First-principles data

According to SevenNet-0 (machine-learned potential), MoRuIr6Co4 in No. 2 has a volume of 13.4 Å³ per atom.

According to HSE06, the (100) surface of AlNbO4 in No. 109 (9.7 Å film) has a mean distance to the nearest neighbour of 1.863 Å, a distance between the film's outermost nuclei of 8.951 Å and a shortest distance between two atoms of 1.800 Å.

At the r²SCAN level, neutral antisite molybdenum on the titanium sublattice in Zr2TiMoC4 in No. 160 (32-atom cell) shows a density of states within about 0.4 eV of the Fermi level of 0.232 states/eV per atom.

At the r²SCAN level, ordered Rh2ZnSn0.5Si0.5 in No. 123 shows a lattice constant a of 4.131 Å and a lattice constant c of 6.514 Å.

According to r²SCAN, Na substituting for Nb (8-fold site) in Nb5Si3 in P63/mcm (1 in 20) has a density of states within about 0.4 eV of the Fermi level of 0.643 states/eV per atom.

At the r²SCAN level, La2ZnGa2 in No. 12 shows a density of states within about 0.2 eV of the Fermi level of 0.496 states/eV per atom.

At the PBEsol+DMFT level, ordered Hf0.5Ti0.5N in No. 141 shows a largest lasting moment of a d shell in the paramagnet of 0.145 μB and a largest instantaneous moment of a d shell of 1.466 μB.

According to MS0, ordered In1.5Ga0.5ScP3 in No. 21 has a volume of 25.3 Å³ per atom.

According to LDA, a neutral F interstitial in Ge5Si2C in Pm (32-atom cell) has a density of states within about 0.4 eV of the Fermi level of 0.139 states/eV per atom.

At the r²SCAN level, manganese-site chromium in MnFeCo3Ni3 in No. 47 (1 in 4) (remark: doubtful: the cells may differ in a second way, such as a distortion that only some of them made, so their differences needn't come from the stated change) shows a lattice constant a of 3.586 Å, a lattice constant b of 3.665 Å, a lattice constant c of 6.777 Å, a mean distance from the doped site to its 12 nearest neighbours of 2.503 Å and a change in volume per atom of -0.496 %.

According to vdW-DF3-opt1, zinc-site aluminum in ordered Cd0.25Hg0.5Zn0.25S in No. 160 (1 in 4) (remark: doubtful: it includes the strain energy of another functional's geometry) has a substitution energy of -0.25 eV.

According to PBEsol, HfNbCN in No. 156 has a theoretical band gap of 0.00 eV.

At the PBEsol level, Sc3Hf2ZrN6 in C2/m shows a formation energy of -2.05 eV per atom.

According to r2SCAN+rVV10, Zr3Ti3Sn2Si in No. 189 has a density of states within about 0.4 eV of the Fermi level of 0.568 states/eV per atom.

At the HSE12s level, LaTiGe in P4/nmm shows a density of states within about 0.2 eV of the Fermi level of 0.533 states/eV per atom, a spin polarisation near the Fermi level of -38.86 % and a largest spin moment on one atom of 1.136 μB.

At the rev-vdW-DF2 level, Mo2PtSe6 in No. 12 shows a formation energy of -0.47 eV per atom.

At the r2SCAN+rVV10 level, the (11-20) surface of Co3Zn in No. 187 (7.5 Å film) shows a net magnetic moment of 1.33 μB per atom.

According to DD-r2SCANH, Bi2CN17 in No. 1 (far pair) has a theoretical gap between filled and empty levels of 2.107 eV, a net spin moment of the cell of 2 μB and a largest spin moment on one atom of 0.268 μB.

According to PBEsol, a (101)-oriented slab of Y5RuAg4 (about 10 Å thick (on the ordered crystal's own axes), with Zn for the outermost Ag) has a mean distance to the nearest neighbour of 2.929 Å, a height between the outermost atoms of 9.811 Å and a distance from a replaced site to the nearest atom of the rest of the film of 2.925 Å.

At the r²SCAN level, tellurium-site bismuth (next to 3 Ir) in RhIr2Te6 in No. 12 (2.78% Bi) shows a lattice constant a of 20.05 Å, a lattice constant b of 4.031 Å, a lattice constant c of 5.408 Å, a mean distance from the doped site to its 3 nearest neighbours of 2.803 Å and a change in volume per atom of 0.162 %.

At the PBEsol level, the (0001) surface of MoGe2 in No. 180 (9.0 Å film) shows a surface energy of 1.64 J/m².

At the PET-OMat-S (machine-learned potential) level, indium-site cadmium (11-fold site) in Y2In3 in No. 43 (1 in 18) shows a substitution energy of 0.33 eV.

According to LDA, the (11-20) surface of Hf2PtNiSi2 in No. 160 (10.4 Å film) (remark: doubtful: it includes the strain energy of another functional's geometry) has a surface energy of 2.44 J/m².

At the HSE06 level, the (001) surface of Sc5SnBi4 in I4/m (8.9 Å film) shows a density of states within about 0.2 eV of the Fermi level of 0.322 states/eV per atom.

At the PBEsol level, Tl2InN3O6 in C2 (remark: doubtful) shows a mean electronic relative permittivity of 5.449 and a long-wavelength refractive index (mean over directions) of 2.334.

At the optPBE-vdW level, neutral antisite antimony on the arsenic sublattice in Sb3AsTe3 in No. 12 (42-atom cell, from the pure elements) (remark: doubtful: it includes the strain energy of another functional's geometry) shows a formation energy of -0.15 eV.

According to r²SCAN, the (100) surface of B5P2AsSb2 in No. 5 (7.7 Å film) has an ionization potential of 4.93 eV.

At the mTASK level, a 2D sheet of Hf2SnS4Se2 in No. 8 (2 layers) shows a mean electron effective mass of 0.49 electron masses.

According to r²SCAN, the (010) surface of Ca2HfPbO6 in No. 14 (8.7 Å film) has a surface energy of 1.32 J/m².

At the PET-OMAD-S (machine-learned potential) level, ordered TaW0.5Mo0.5 in No. 99 shows a volume of 16.5 Å³ per atom.

According to LDA, the (110) surface of Pd8In in No. 139 (5.9 Å film) (remark: doubtful: it includes the strain energy of another functional's geometry) has a surface energy of 2.21 J/m².

At the DD-r2SCANH level, a neutral oxygen vacancy defect (next to 1 Si and 2 Ti) in HfTi2SiO8 in No. 3 (24-atom cell) shows a theoretical widest gap near the Fermi level of 2.792 eV, a theoretical gap between filled and empty levels of 0.861 eV, a net spin moment of the cell of 2 μB and a largest spin moment on one atom of 1.030 μB.